Simulation summary

## cubic Sc3InN(111) with a rhombohedral PdCoO2(01-12) overlayer
r²SCAN+rVV10 results
work of separation W_sep: 4.01 J/m^2
smallest cross-interface atomic separation: 2.02 Å
CPD: 0.955 eV